Within r²SCAN+rVV10, I4/mcm Ta2Ni(101) on Fm-3m CaS(100) is found to have a closest atomic contact across the interface of 2.43 angstrom and an interface dipole (ID) of 2.06 eV.

The (0 4 1) face of ZrNi2Be3 (Cmmm, No. 65) (no spin) was studied in r2SCAN, where its work function equals 4.19 eV.